{"formula": "Zr5ZnSb2", "sg": "I4/mcm, #140", "xc": "r2SCAN meta-GGA", "width of the hyperbolic frequency range [eV]": 0.00, "interband ε2 averaged over 800–2500 nm": 40}